Simulation summary

Crystal; Symmetry; Case; Functional; Remark; Result
O4 Ti1 V1(100); Cmmm, No. 65; 13.0 Å film; GGA-PBE; -; "mean NN distance 1.849 angstrom; film thickness (nucleus to nucleus) 12.79 angstrom; shortest interatomic contact 1.751 angstrom"
Co4 La3 Sn13; Pm-3n, No. 223; -; r²SCAN; -; formation enthalpy -0.32 eV atom⁻¹
Cd1 S2 Sn1; R3m, No. 160; two-dimensional (2D) nanosheet, 3 layers; PBE0@PBE; -; calculated band gap 2.05 eV
In1 Te1; R3m, No. 160; two-dimensional (2D) nanosheet, 1 layer; vdW-DF; -; electron affinity χ 4.24 eV
H1 Li4 N1(110); I4₁/a, No. 88; 8.5 Å film; HSE06@PBE; -; electron affinity χ 1.38 eV
Ge3 Sn1(11-20); R3m, No. 160; 6.4 Å film, hydrogen-capped; GGA-PBE; -; electron affinity χ 3.75 eV
Cd2HgS2Se; P3m1; neutral Hg-on-Cd antisite (next to 3 S and 1 Se), 24-atom cell, from the pure elements; GGA-PBE; -; formation energy E_f 0.90 eV
Hg1 In1; R-3m, No. 166; Zn_In center, under +2.4% of biaxial strain in the (0001) plane, 1 in 16; PET-OMat-S (machine-learned potential); -; energy of substitution 0.36 eV
Hf2V2GeSi; P4mm; neutral V interstitial, 24-atom cell; revPBE; -; electronic density of states near the Fermi level (within about 0.4 eV) 0.566 states/eV per atom
Ba2PbTiO6; P4mm; neutral Ti vacancy, 40-atom cell; PBEsol+U; -; "cell spin magnetic moment 3.999 μB; largest local magnetic moment (spin contribution) 0.761 μB"
Mg2 O6 Si1 Sn1; R3, No. 146; -; GGA-PBEsol; -; "calculated width of the largest electronic gap close to E_F 3.661 eV; calculated energy gap between occupied and unoccupied states 3.661 eV"
Pb2 S1 Te1; P4/mmm, No. 123; -; r²SCAN; -; maximum zone-centre vibrational frequency of the computational cell 101.5 cm-1
Al1 Li2 O4 V1; -; thin (100)-oriented layer, about 10 Å thick (on the ordered crystal's own axes); GGA-PBEsol; -; net magnetic moment μ 0.25 μ_B/atom
S3 Te1 Zn4; Amm2, No. 38; -; GGA-PBEsol; -; "crystal density 4.729 g/cm^3; mean NN distance 2.360 angstrom; cell parameter a 3.924 angstrom; b-axis length 7.848 angstrom; cell length c 11.07 angstrom; mean S–neighbor distance (4 nearest neighbors) 2.359 angstrom"
Mo1 N2 Ta1; -; thin (10-10)-oriented layer, about 8 Å thick, with As for the outermost N; GGA-PBE; -; electronic density of states near the Fermi level (within about 0.2 eV) 0.582 states/eV per atom
Mo1 Nb2 S8 W1; Cm, No. 8; -; PBE+D3(BJ); -; "cell parameter a 11.87 angstrom; b-axis length 3.232 angstrom; cell length c 11.22 angstrom; crystal density 5.642 g/cm^3; mean NN distance 2.416 angstrom; ∠(a, c) of the conventional cell 99.06 °"
Cl6 Ga1 Ti1; R3, No. 146; -; rVV10; -; formation enthalpy -1.53 eV atom⁻¹
TiNi3-type ThPd₃; -; neutral Vac_Pd center (site 1 of 2), 32-atom cell, Pd-rich; MACE-MPA-0 (machine-learned potential); -; formation energy E_f 1.82 eV
S2 Ta1; R-3m, No. 166; two-dimensional (2D) nanosheet, 1 layer; PBE+D3(BJ); -; "mean NN distance 2.472 angstrom; thickness d from the bottommost to the topmost atom 3.087 angstrom; cell parameter a 3.345 angstrom"
InS; C2/m; sheet, 3 layers; r2SCAN+D4; -; cleavage energy E_cl 0.42 J m⁻²
As3 I1 Zn2(001); C2/c, No. 15; 3.9 Å film; MS2; doubtful: it includes the strain energy of another functional's geometry; E_surf 0.37 J m⁻²
S1 Se1 Zn2; P3m1, No. 156; under +1% of biaxial strain in the (0001) plane; PBE+D3; -; "calculated width of the largest electronic gap close to E_F 1.383 eV; calculated energy gap between occupied and unoccupied states 1.383 eV"
Co1 Fe2; Fmmm, No. 69; -; GGA-PBE; -; net magnetic moment μ 2.28 μ_B/atom
As1 Cd2 P3; C2, No. 5; neutral Vac_Cd center, 24-atom cell, from the pure elements; GGA-PBEsol; -; formation energy E_f 2.40 eV
rock-salt LuSe; Fm-3m; (110) surface, 3.9 Å film; GGA-PBEsol; -; E_surf 0.99 J m⁻²
Mo1 P1; -; thin (11-20)-oriented layer, about 10 Å thick, with N for the outermost P; GGA-PBEsol; -; electronic density of states near the Fermi level (within about 0.2 eV) 0.746 states/eV per atom
Ga1 In3 S1 Se3; Pm, No. 6; -; HSE06+D3(BJ)-ATM; -; calculated band gap 1.26 eV
As3 Ga1 In5 P3; P3m1, No. 156; Ge_In center (site 4 of 5), 1 in 20; PBE+D3(BJ); doubtful; "cell spin magnetic moment 0.446 μB; largest local magnetic moment (spin contribution) 0.072 μB"
Ga3As2Sb; P3m1; (11-20) surface, 6.2 Å film; PBE+D3(BJ); -; electron affinity χ 4.68 eV
TiVC2; R-3m; (11-20) surface, 7.5 Å film; GGA-PBE; -; E_vac − E_F 4.09 eV
Os; P63/mmc; (0001) surface, 13.0 Å film; r²SCAN; -; electronic density of states near the Fermi level (within about 0.2 eV) 0.646 states/eV per atom
Br1 Mo1 P1; R3m, No. 160; two-dimensional (2D) nanosheet, 2 layers; PBE+D3(BJ); doubtful; E_vac − E_F 3.51 eV